Calculated properties

GaZn4Ca2Si3 (P-4m2) was studied in r2SCAN, where its density of states at the Fermi energy equals 0.18 per eV per atom.
Within r2SCAN, Nb2Zr4C3P3 (C2/c) is found to have a density of states at the Fermi energy of 0.28 per eV per atom.
Within r2SCAN, Ga6Co6Mg (Immm) is found to have a density of states at the Fermi energy of 0.43 per eV per atom.
Sn4Cu (P4/mmm) was studied in r2SCAN, where its density of states at the Fermi energy equals 0.48 per eV per atom.
Within r2SCAN, Hf6CuP2 (P-62m) is found to have a density of states at the Fermi energy of 0.66 per eV per atom.
Within r2SCAN, Zn2Y3Si3 (Cmcm) is found to have a density of states at the Fermi energy of 0.48 per eV per atom.
Y6GeSi2Se3 (C2/m) was studied in r2SCAN, where its density of states at the Fermi energy equals 0.14 per eV per atom.
Within r2SCAN, AlGaCu (P42/mmc) is found to have a density of states at the Fermi energy of 0.28 per eV per atom.
SrMgAl2Ge2 (P-3m1) was studied in r2SCAN, where its density of states at the Fermi energy equals 0.30 per eV per atom.
Within r2SCAN, Al7Ga12Mg (R-3) is found to have a density of states at the Fermi energy of 0.35 per eV per atom.
Within r2SCAN, RhCaN (P4/mmm) is found to have a density of states at the Fermi energy of 0.39 per eV per atom.
Within r2SCAN, Ba2MgAg (Cmcm) is found to have a density of states at the Fermi energy of 1.02 per eV per atom.